## (0 0 1) Ti2AlO5 surface in Cmcm, 14.5 Å thick
r2SCAN results
mean density of states in a window of roughly ±0.2 eV centred on E_F: 0.526 states/eV per atom

## bismuth tribromide in R-3
rVV10 results
enthalpy of formation: -1.0 eV atom⁻¹
experiment: BiBr3 (P21/c): formation enthalpy = -63 kcal/mol (298 K)

## (0 0 1) CaZnSn surface in Pnma, 7.9 Å thick
HSEsol results
remark: doubtful: it includes the strain energy of another functional's geometry
surface energy γ: 0.9 J m⁻²

## C14 Mg2Lu
PET-OMAD-S (machine-learned potential) results
enthalpy of formation: 0.0 eV atom⁻¹